Formula, Case, Theory, Remark, Shortest Ti-N bond distance [Å], Maximum Ti–N bond length [Å], Ti–O bond length to the adsorbate [Å]
bare TiN(100), "surface Ti atom (bonded to 5 N, and to O of the adsorbate; 0.1 Å below the adsorbate-free surface's top heavy atom; one of 2 alike) beside reacted hexafluoroacetylacetone (enol) (split into C5H2F5O2 (on Ti) and F (on Ti)), coverage 0.86 per nm²", r2SCAN+rVV10, other products may be lower, 2.06, 2.14, 2.24